Calculated properties

Within ωB97M-V//r²SCAN+rVV10 with a CCSD(T) cluster correction, the etch step (*O)2(*S)SiF + HF(g) + H2O(g) → (*O)(*S)SiF2 + *OH + H2O(g) (HF breaking the Si-O back bond, with H2O as the proton's relay; S in place of one of the site's O neighbours) on silanol-terminated alpha-cristobalite SiO2 (101) surface, 4.9 OH nm⁻², all single silanols (1.63 nm² slab cell) (remark: not checked against measurements) is found to have a co-adsorption energy of both molecules before reaction (negative if bound) of -1.07 eV, an energy change of reaction, separated reactants to products after desorption of 0.17 eV and an energy of the adsorbed products relative to the separated reactants, before desorption of -0.20 eV.